DFT results

r2SCAN gives Li on Mg's site next to Sc on Mg's site in MgO (space group Fm-3m) (charge 0) an atoms-in-molecules (AIM) charge of one magnesium atom 4.3 Å from the defect's center of 1.67 e.